Calculated properties

compound; system; functional; remark; change in electronic energy from quartet to doublet [eV]
gaseous Mo(O)Me; name: methyloxomolybdenum; r2SCAN-D4//ωB97X-D3(BJ); the doublet is spin-contaminated, so the true gap may differ much; 0.47